bare Mo(110) surface, full inhibitor layer of butylamine (bound by BuNH2 → C4H10N* + ½ H2), A = 1.54 nm², θ = 5.9 molecules nm⁻²
functional: r2SCAN+rVV10
diameter of the widest opening once the most weakly held molecule is removed: 0.8 Å
fraction of the surface covered by the molecules' van der Waals spheres: 1
diameter of the widest opening: 0.1 Å
mean height of the molecules' top atoms above the surface: 7.3 Å

hafnium oxide (Pca21), H interstitial next to C incorporated on the O sublattice, net charge -1, oxygen site of coordination number 4, defect symmetry C1
functional: PBEsol at r2SCAN's lattice
bond length H-C (at the defect): 1.117 Å

low-density non-crystalline InGaZnO4 (mass density 5.53 g/cm³), O atom (neighbours Ga at 1.96 Å (which has 5 O), Zn at 1.96 Å (4 O), In at 2.17 Å (5 O), In at 2.22 Å (5 O); 2.54 Å from the defect) at interstitial H (charge -1; as H on metal; nearest metals In at 1.9 Å, In at 2.0 Å, Zn at 2.2 Å, Ga at 3.2 Å and Zn at 3.3 Å)
functional: DFT-r2SCAN
remark: such values missed their lab check; a learned potential made the glass; usually not the lowest form at this charge; the sign means little, as η is near 1
quadrupole coupling C_Q of ¹⁷O: 2.18 MHz
field-gradient asymmetry η: 0.92

interstitial N2 molecule in amorphous In-Ga-Zn oxide (In:Ga:Zn = 2:3:1), E_F at the CBM, relative to N2 gas
functional: DD-PBE0
remark: a learned potential made the glass; not checked against measurements; without dispersion
standard deviation over sites beside voids of the formation energy (charge 0): 0.50 eV

Si(100)-(2×1) surface with every surface dimer terminated by one Br per atom, etch step (*Si)2(*SiBr)SiBr + HBr(g) → (*Si)(*SiBr)SiBr2 + *SiH (HBr breaking the Si-Si back bond), 1.18 nm² supercell
functional: ωB97M-V//r2SCAN+rVV10
remark: not checked against measurements
adsorption energy before reaction (negative if bound): -0.20 eV
reaction energy (from the separated reactants to the product, at the best site found): 0.40 eV

third transition state in the aqueous cleavage of the Si-O bond of Si(OH)F2-OSiH3 (a cluster model of SiO2) by HF with H3O⁺, 3 further explicit waters, etchant at 1 mol/L, its parts already together, associative path; at this point: Si-O breaks
functional: B3LYP-D4/C-PCM
Si-O distance (bond to the leaving group): 2.659 Å
magnitude of the imaginary frequency: 78 cm-1

Mo3Al8 (C2/m), migration of a lattice Al atom into a neighboring V_Al site, 2.69 Å hop from Al 4i (nearest neighbor Al at 2.65 Å) to Al 4i (nearest neighbor Al at 2.68 Å), jump vector (0.04, -0.5, -0.19) in fractional coordinates, β = 101°
functional: DFT-r2SCAN
remark: not checked against measurements
energy barrier: 0.56 eV
energy barrier of the reverse jump: 0.71 eV

a-Si3N4 slab terminated by NH2 (4.3 nm⁻²) and NH (4.3 nm⁻²), reaction aniline → NHPh* + H* (by N-H scission, opening one of the surface's Si-N bonds), surface cell area 1.16 nm²
functional: optB88-vdW//r2SCAN+rVV10
remark: not checked against measurements; its edge-sharing tetrahedra may be unusually reactive; one patch of a glass that a learned potential made; the slab has a lower form
reaction energy (from the separated reactants to the adsorbed products): -0.80 eV

(Zn, Si)-codoped w-AlN with Zn on 16.7% and Si on 16.7% of cation sites, (0001) film, 0% biaxial strain, one Al32Zn8Si8N48 SQS
functional: DFT (LDA)
remark: the same calculation in r2SCAN+rVV10 missed its lab check
optical permittivity perpendicular to c: 4.76
optical permittivity along c: 4.98

an isolated pair of neutral Mg and Cs atoms, lowest electronic state found, spin-unrestricted
functional: scalar-relativistic LDA
remark: unlike r2SCAN's
net number of unpaired spins (0.9 Å apart): 1

HfClBr2 + Br⁺ + 2e⁻ channel in the electron ionization of gas-phase HfClBr3
functional: ωB97M-V//ωB97X-D3(BJ)
remark: not checked against measurements
thermochemical threshold energy at 0 K: 16.15 eV

P on B's site in free-standing monolayer h-BN
functional: DFT-HSE06
most stable charge with Fermi level in mid gap: 0.00 e
highest stable charge: 1 e
lowest stable charge: 0.00 e